Computed values

InP (F-43m) with F on 3.12% of the P sites (6.1×10²⁰ cm⁻³) (periodic array of neutral dopants, at the undoped r2SCAN+rVV10 lattice, site symmetry mm2) was studied in r2SCAN meta-GGA (remark: not checked against measurements; another form is close in energy, and other methods may prefer it), where its linear lattice strain per dopant density equals -3.86 Å³ and its theoretical change in the band gap from the dopants' lattice strain alone equals 0.041 eV.